DFT results

InMg8Te6Se3 in P1, triclinic (anion: Te) was studied in HSEsol, where its hydrolysis energy (forming H2Te) equals -0.38 eV per H₂O.